First-principles data

Task: estimate the PET-MAD-S 1.6+D3(BJ) (machine-learned potential) result for LaFAt2 [R3m].
Answer: volume per atom 32 Å3/atom

Task: estimate the r2SCAN+SOC result for AlPt₆Y₂ (0 0 1) [#12] (6.0 Å thin film).
Answer: vacuum work function 4.6 eV

Task: estimate the DFT-PBEsol result for the (10-11) surface of IrRhPd [P-3m1] (9.2 Å film).
Answer: DOS within ~0.2 eV of E_F 1.431 states/eV per atom

Task: estimate the DFT (LDA) result for InSn₂ [#139] (remark: doubtful).
Answer: ⟨v_F⟩ 10.33 10⁵ m/s

Task: estimate the PBEsol+DMFT result for silicon-site gallium in CoGe₂Si₂W [#123] (with 25% gallium).
Answer: maximum long-time d-shell magnetic moment in the paramagnetic phase 0.102 Bohr magnetons and largest equal-time local magnetic moment of any d shell 1.366 Bohr magnetons

Q: What does DFT-HSE06 give for LaRuSn₃ (1 0 0) [#107] (9.5 Å thin film) (remark: doubtful: it includes the strain energy of another functional's geometry)?
A: The surface energy σ is 1.0 J m-2.

Q: What does SevenNet-l3i5 (machine-learned potential) give for BaBeAsH [P3m1]?
A: The bulk modulus B_0 is 57 GPa.

Task: estimate the BLYP result for CoCrIr₂ [#123] (remark: doubtful).
Answer: DOS within ~0.4 eV of E_F 1.048 states/eV per atom, spin polarization ratio near the Fermi energy 37.63 % and largest atomic spin magnetic moment 1.747 Bohr magnetons

Q: What does WC give for CrLi₂NaO₄ [#121]?
A: The magnetization M is 0.1 μB/atom.

Task: estimate the HSEsol result for the (0 0 1) surface plane of lithium aluminum hydride (LiAlH₄) [#88] (10.4 Å thin film).
Answer: IP 7.2 eV

Q: What does PBEsol+DMFT give for neutral antisite antimony on the germanium sublattice in GeSbV₆ [#200] (cell size N_atoms = 32)?
A: The maximum long-time d-shell magnetic moment in the paramagnetic phase is 0.246 Bohr magnetons and the largest equal-time local magnetic moment of any d shell is 1.903 Bohr magnetons.

Task: estimate the DFT-r2SCAN result for In₂IrRh [#225].
Answer: volume per atom 17 Å3/atom